amorphous Fe$_{85}$P$_{15}$ by r2SCAN (remark: a learned potential made the glass) => elastic modulus 131.008 GPa
amorphous Zr$_{0.7}$Y$_{0.3}$ by r2SCAN (remark: a learned potential made the glass) => elastic modulus 48.573 GPa